First-principles data

| Formula | Symmetry | System | Method | Result | lab value |
|---|---|---|---|---|---|
| full-Heusler Fe<sub>2</sub>TiGe | Fm-3m | temperature: 300, bands: hse06, carriers: electrons, doping: 19 | perturbation theory (r2SCAN) | ε<sub>∞</sub> (AMSET input) 28.4 | - |
| SrMn(CO<sub>3</sub>)<sub>2</sub> | P-1 | - | HSE06, on the structure from r2SCAN+U | optical dielectric constant 2.75 | - |
| Be10O7N2 | P3m1 | - | r2SCAN meta-GGA | energy relative to competing phases 44 meV/atom; E<sub>coh</sub> per atom 6.02 eV per atom | - |
| ScMnPt2 | P4/mmm | (111) surface | r2SCAN meta-GGA | γ<sub>surf</sub> 1.45 J/m2 | - |
| V2ReMn | P4/mmm | - | Meep, on r2SCAN | wire-grid PER at 365 nm 45.2 dB; WGP transmission T (λ = 365 nm) 61 % | - |
| SrCaTa3NbSi8O28 | P1 | - | DD-RSH-CAM with spin-orbit coupling | calculated energy by which the lowest direct gap exceeds the band gap with the DD-RSH-CAM functional 0.02 eV | - |
| AgI | F-43m | - | HSE06 hybrid DFT | calculated direct gap E<sub>g</sub>^dir 2.50 eV | band gap 2.8 eV (zincblende) |
| L10 iron palladium(101) | - | - | r2SCAN meta-GGA | E<sub>vac</sub> − E<sub>F</sub> 4.61 eV | - |
| Sr<sub>4</sub>PbTe<sub>5</sub> | R-3m | - | r2SCAN+rVV10 | ρ<sub>calc</sub> 5.43 g/cc; energy relative to competing phases 11 meV/atom; E<sub>coh</sub> per atom 4.06 eV per atom | - |
| SrCaZnP<sub>2</sub> | Cmc2<sub>1</sub> | - | r2SCAN meta-GGA | phonon thermal conductivity κ<sub>ph</sub> in the direction where it is highest, from the Boltzmann equation with r2SCAN at 300 K 4.16 W/(m K); ratio of polycrystalline to single-crystal lattice thermal conductivity for 50 nm grains at 300 K in r2SCAN 65 % | - |
| CaMgHf3C2O3 (10-17) surface | R3m | - | r2SCAN meta-GGA | γ<sub>surf</sub> 1.42 J/m2 | - |
| CuGeAsTe | P2<sub>1</sub>/c | - | r2SCAN+rVV10 | cell volume per atom 24.1 Å3/atom | - |